| Formula | Symmetry | Theory | Result |
|---|---|---|---|
| Bi3Cd2HgBa2 | Cmcm | r2SCAN+rVV10 | minimum plasma frequency over all directions 0.67 eV; max. plasma freq. 4.21 eV; root-mean-square Fermi speed ⟨v_F²⟩^(1/2) 6.81 10⁵ m/s; bulk resistivity times mean free path, ρ_0λ 39.1 10⁻¹⁶ Ω m²; minimum ρλ over the transport axes 25.3 10⁻¹⁶ Ω m²; resistivity–mean free path product along the least favorable axis 444.8 10⁻¹⁶ Ω m² |
| MoNb2CN2 | Amm2 | r²SCAN | formation energy -0.8 eV/atom |
| AlIr2Lu2 | Immm | PBEsol | current spin polarisation (positive for majority spin) 0.0 %; largest minus smallest principal plasma frequency 2.34 eV |
| CaSiH | R-3m | PBEsol | phonon-limited resistivity along the most conductive direction at 300 K 31.74 μΩ-cm; maximum-to-minimum directional resistivity ratio 7.61; ρ_ph(77 K) from Ziman's resistivity formula 5.01 μΩ-cm; phonon-limited temperature coefficient of resistivity α (300 K) 0.43 % per K; electron mean free time in the Drude model at 300 K 15.7 fs; Drude plasma frequency ω_p from PBEsol 2.64 eV |